{"compound": "orthorhombic SnSO", "space_group": "No. 74", "method": "MACE-MPA-0 (machine-learned potential)", "VRH shear modulus G [GPa]": 27.46, "Hill-averaged Young's modulus [GPa]": 69.85, "Voigt-Reuss-Hill Poisson ratio ν_VRH": 0.272, "aggregate compressional wave velocity VP [km/s]": 4.255, "polycrystalline transverse sound velocity [km/s]": 2.382, "elastic-constant Debye temperature TD [K]": 295.4}
{"compound": "tetragonal Ir2RhPt", "space_group": "No. 123", "system": "neutral Pt antisite on the Ir site, calculated in a cell of 32 atoms", "method": "DFT-r2SCAN", "electronic DOS in a window of about ±0.4 eV centered on the Fermi energy [states/eV per atom]": 1.261}
{"compound": "rhombohedral TaVMo2O11", "space_group": "No. 160", "system": "nanosheet, thickness of 2 layers", "method": "TASK", "remark": "doubtful", "E_vac − E_VBM [eV]": 9.29}
{"compound": "rhombohedral CoPdNi5", "space_group": "No. 160", "method": "DFT-PBEsol", "formation energy from the elements [eV atom⁻¹]": 0.06}
{"compound": "A15 Ti3Au", "system": "W at the Au position, 25% W substitution", "method": "DFT-r2SCAN", "a [Å]": 5.089, "average distance from the dopant site to its 12 nearest neighbors [Å]": 2.804, "ΔV/V (per-atom volumes) [%]": 0.316}
{"compound": "orthorhombic Y2AgZn4Al3", "space_group": "No. 21", "system": "Co at the Zn position (site 2 of 3), 1 in every 12 substituted", "method": "PET-OMat-S (machine-learned potential)", "ΔE_sub [eV]": 0.03}
{"compound": "tetragonal MgIrZn2", "space_group": "No. 139", "system": "(100) surface plane, slab thickness = 5.7 Å", "method": "DFT (LDA)", "remark": "doubtful", "electronic DOS in a window of about ±0.2 eV centered on the Fermi energy [states/eV per atom]": 0.460}
{"compound": "orthorhombic ZrPtNi2Pd2", "space_group": "No. 44", "method": "TM", "formation energy from the elements [eV atom⁻¹]": -0.44}
{"compound": "La8RhGe5", "space_group": "I-4", "system": "neutral N interstitial, 28-atom cell, from the pure elements", "method": "DFT-HSE06", "remark": "doubtful: it includes the strain energy of another functional's geometry", "defect formation enthalpy ΔHf [eV]": -1.53}
{"compound": "tetragonal YScVAsO8", "space_group": "No. 119", "method": "DFT-HSE06", "ρ_calc [g/cm3]": 4.309, "⟨dNN⟩ [Å]": 1.783, "a [Å]": 6.952, "cell length c [Å]": 6.183, "Y–neighbour distance averaged over the 8 closest atoms [Å]": 2.325, "Sc–neighbour distance averaged over the 8 closest atoms [Å]": 2.280}
{"compound": "trigonal AgZnGa", "space_group": "No. 156", "system": "(11-20) surface plane, slab thickness = 5.8 Å", "method": "DFT-HSE06", "remark": "doubtful", "electron work function [eV]": 4.00}
{"compound": "trigonal BaVAsO6", "space_group": "No. 149", "system": "neutral O vacancy defect, calculated in a cell of 27 atoms", "method": "PBEsol+SOC", "total magnetization of the cell [μ_B]": 1.997, "maximum local spin moment [μ_B]": 0.768, "magnitude of the largest atomic orbital magnetic moment [μ_B]": 0.008}
{"compound": "rhombohedral CdAl4Sb4S", "space_group": "No. 160", "system": "(11-20) surface plane, slab thickness = 6.5 Å", "method": "DFT-PBEsol", "calculated Eg [eV]": 0.26}
{"compound": "trigonal Nb3S4", "space_group": "No. 164", "system": "nanosheet, layer count 1", "method": "r²SCAN+D3(BJ)", "formation energy from the elements [eV atom⁻¹]": -1.29}
{"compound": "monoclinic ordered W0.6Mo0.4Ge0.4Si1.6", "space_group": "No. 12", "method": "DFT-r2SCAN", "electronic DOS in a window of about ±0.4 eV centered on the Fermi energy [states/eV per atom]": 0.114}
{"compound": "tetragonal AgAl3", "space_group": "No. 129", "system": "(101) surface plane, slab thickness = 11.3 Å", "method": "DFT-HSE06", "remark": "doubtful: it includes the strain energy of another functional's geometry", "surface energy γ [J/m2]": 0.90}